Formula & System & Method & Remark & Thermochemical threshold at 0 K [eV] \\
\hline
dissociative electron ionisation of an isolated C$_2$F$_5$CH$_2$OH molecule giving neutral CF$_3$CF$_2$CH$_2$O, H⁺ and 2 outgoing electrons & parent molecule: 2,2,3,3,3-pentafluoro-1-propanol & ωB97M-V//ωB97X-D3(BJ) & - & 17.92 \\
electron-impact ion-pair formation from gas-phase Pt(C$_2$H$_4$)(CO)$_2$ producing Pt(CO)$_2$⁻ and C$_2$H$_4$⁺ & - & PBE0-D3(BJ)//ωB97X-D3(BJ) & not checked against measurements & 10.37 \\
gas-phase dissociative electron attachment e⁻ + TiCl3(acac) → TiCl3 + acac⁻ & acac: acetylacetonato & ωB97M-V//ωB97X-D3(BJ) & not checked against measurements & 0.87 \\
the gas-phase dissociative electron attachment e⁻ + InMeCl → InMe⁻ + Cl & - & ωB97M-V//ωB97X-D3(BJ) & not checked against measurements & 2.67 \\
dipolar dissociation (DD) channel e⁻ + GaFI$_2$ → F⁻ + [GaI$_2$]⁺ + e⁻ (gas phase) & - & PBE0-D3(BJ)//ωB97X-D3(BJ) & not checked against measurements & 9.07 \\
gas-phase dissociative electron attachment e⁻ + InBr3(NCMe) → InBr3⁻ + MeCN & NCMe: acetonitrile & B2GP-PLYP-D3(BJ)//ωB97X-D3(BJ) & not checked against measurements & -1.52 \\
NH$_2$⁺ + Se(NH$_2$) + 2e⁻ fragmentation channel of gas-phase Se(NH$_2$)$_2$ under electron impact & - & PBE0-D3(BJ)//ωB97X-D3(BJ) & not checked against measurements & 13.35 \\
gas-phase electron–(COF)$_2$ collision process yielding the OCFCO⁺ fragment ion, a neutral F atom and 2 free electrons & parent molecule: oxalyl fluoride & CCSD(T)//ωB97X-D3(BJ) & - & 13.63 \\
gas-phase electron–OsOF$_2$ collision process yielding the OsOF⁺ fragment ion, a neutral F atom and 2 free electrons & - & B2GP-PLYP-D3(BJ)//ωB97X-D3(BJ) & not checked against measurements; a ground state's spin is unsure & 14.27 \\
dissociative electron attachment to gas-phase Ir(OH)$_2$ producing Ir(OH)⁻ and OH & - & ωB97M-V//ωB97X-D3(BJ) & not checked against measurements; a ground state's spin is unsure; spin-contaminated & 2.75 \\
gas-phase dissociative electron attachment e⁻ + Hf(OMe)4(NHMe2) → Hf(OMe)3(NHMe2)⁻ + OCH3 & - & r2SCAN-D4//ωB97X-D3(BJ) & not checked against measurements & 5.02 \\
gas-phase ion-pair formation e⁻ + SiF3(StBu) → SiF2(StBu)⁺ + F⁻ + e⁻ & - & ωB97M-V//ωB97X-D3(BJ) & not checked against measurements & 10.61 \\